Simulation summary

* CaPbS2 (I4_1/amd, no. 141): DFT-r2SCAN theoretical smallest valence-to-conduction band separation at the same k-point 1.86 eV
* Ga4O12Zr3 (C2/m, no. 12): DFT-HSE06 theoretical smallest valence-to-conduction band separation at the same k-point 4.93 eV, theoretical fundamental gap including spin–orbit effects 4.91 eV
* Tl2HgS4 (I-42m): DFT-HSE06 theoretical smallest valence-to-conduction band separation at the same k-point 1.05 eV
* Li2Ti2CoIrSi2 (I-42d): DFT-HSE06 theoretical smallest valence-to-conduction band separation at the same k-point 1.81 eV
* GeO4Si (I-4, no. 82): DFT-HSE06 theoretical smallest valence-to-conduction band separation at the same k-point 6.83 eV, theoretical fundamental gap including spin–orbit effects 6.78 eV, calculated density 2.91 g/cm3, E_hull (compound itself excluded from the hull) 15 meV atom⁻¹
* CRu (F-43m, no. 216): DFT-HSE06 theoretical smallest valence-to-conduction band separation at the same k-point 1.78 eV, theoretical fundamental gap including spin–orbit effects 1.28 eV, calculated density 8.23 g/cm3, E_hull (compound itself excluded from the hull) 373 meV atom⁻¹
* irarsite (IrAsS) (P213): DFT-HSE06 theoretical smallest valence-to-conduction band separation at the same k-point 2.91 eV, theoretical fundamental gap including spin–orbit effects 2.34 eV
* Bi8O28Ti5Zr3 (P1, no. 1): DFT-HSE06 theoretical smallest valence-to-conduction band separation at the same k-point 4.05 eV, theoretical fundamental gap including spin–orbit effects 3.58 eV, calculated density 7.27 g/cm3, E_hull (compound itself excluded from the hull) 24 meV atom⁻¹
* GaGe2LiN4 (I-42m, no. 121): DFT-HSE06 theoretical smallest valence-to-conduction band separation at the same k-point 3.50 eV
* NaMg5CdInO8 (Immm): DFT-HSE06 theoretical smallest valence-to-conduction band separation at the same k-point 4.32 eV
* LaS4SbTl2 (C2, no. 5): DFT-HSE06 theoretical smallest valence-to-conduction band separation at the same k-point 1.73 eV
* wurtzite GeSi (P63mc): DFT-HSE06 theoretical smallest valence-to-conduction band separation at the same k-point 1.06 eV, calculated density 3.91 g/cm3, E_hull (compound itself excluded from the hull) 32 meV atom⁻¹
* Cs2Hf7O15 (C2/m): DFT-HSE06 theoretical smallest valence-to-conduction band separation at the same k-point 6.39 eV
* Cd2CsMgPrS5 (P3m1, no. 156): DFT-HSE06 (remark: 4f levels left out) theoretical smallest valence-to-conduction band separation at the same k-point 3.01 eV, theoretical fundamental gap including spin–orbit effects 2.97 eV
* Mo2S4Se2Si (P3m1, no. 156): optB86b-vdW theoretical smallest valence-to-conduction band separation at the same k-point 0.75 eV
* CaPbSe2 (I4_1/amd, no. 141): DFT-HSE06 theoretical smallest valence-to-conduction band separation at the same k-point 1.86 eV, theoretical fundamental gap including spin–orbit effects 1.21 eV
* K2MgTiSi2 (P-4m2): DFT-HSE06 theoretical smallest valence-to-conduction band separation at the same k-point 1.07 eV
* Ga2OTi6 (Fm-3m, no. 225): DFT-HSE06 theoretical smallest valence-to-conduction band separation at the same k-point 0.37 eV, theoretical fundamental gap including spin–orbit effects 0.31 eV
* delafossite CuO2Sm: r²SCAN+U (remark: 4f levels left out) theoretical smallest valence-to-conduction band separation at the same k-point 3.36 eV
* Ga2MnN4Sn (I-42m, no. 121): DFT-HSE06 theoretical smallest valence-to-conduction band separation at the same k-point 1.26 eV, calculated density 6.04 g/cm3, E_hull (compound itself excluded from the hull) 86 meV atom⁻¹
* O2Ti-OI: HSE06+D3 theoretical smallest valence-to-conduction band separation at the same k-point 3.72 eV, calculated density 4.76 g/cm3, E_hull (compound itself excluded from the hull) 38 meV atom⁻¹ [experiment: band gap = 3.0 eV (brookite), density = 4.17 g/cm³ (brookite, theoretical density)]
* Zn2Sn2Sb3P (C2): DFT-HSE06 theoretical smallest valence-to-conduction band separation at the same k-point 0.64 eV, theoretical fundamental gap including spin–orbit effects 0.48 eV
* In5K2LiNa2O10 (R-3m, no. 166): DFT-HSE06 theoretical smallest valence-to-conduction band separation at the same k-point 3.73 eV
* Cu2SiTe3 (Cmc21): DFT-HSE06 theoretical smallest valence-to-conduction band separation at the same k-point 1.36 eV
* Li2O3Ti (C2/c, no. 15): DFT-HSE06 theoretical smallest valence-to-conduction band separation at the same k-point 4.18 eV, calculated density 3.55 g/cm3, E_hull (compound itself excluded from the hull) 9 meV atom⁻¹ [experiment: Li2O3Ti (β, C2/c): density = 3.412 g/cm³ (ceramic, biphasic sample, nominal 50 mol% Li2O3Ti in Li4SiO4, XRD Rietveld refinement)]
* Ca2I2O4PbSi (P-1, no. 2): DFT-HSE06 theoretical smallest valence-to-conduction band separation at the same k-point 4.72 eV, theoretical fundamental gap including spin–orbit effects 3.96 eV
* BaSr2(AsO4)2 (R-3m): DFT-HSE06 theoretical smallest valence-to-conduction band separation at the same k-point 6.14 eV, theoretical fundamental gap including spin–orbit effects 6.10 eV
* Hf2O16Ta2ZnZr3 (P1, no. 1): DFT-HSE06 theoretical smallest valence-to-conduction band separation at the same k-point 5.15 eV
* CuGa2F7 (C2/c): DFT-HSE06 theoretical smallest valence-to-conduction band separation at the same k-point 2.83 eV, theoretical fundamental gap including spin–orbit effects 2.80 eV
* Bi12O20Si (I-4, no. 82): DFT-HSE06 theoretical smallest valence-to-conduction band separation at the same k-point 3.54 eV, calculated density 8.78 g/cm3 [experiment: Bi12O20Si (I23): density = 9.14 g/cm³]
* Lu2O2(O2) (P-3m1): DFT-HSE06 theoretical smallest valence-to-conduction band separation at the same k-point 4.89 eV
* AsBiO3 (P2_1/m, no. 11): DFT-HSE06 theoretical smallest valence-to-conduction band separation at the same k-point 3.11 eV, calculated density 7.23 g/cm3, E_hull (compound itself excluded from the hull) 55 meV atom⁻¹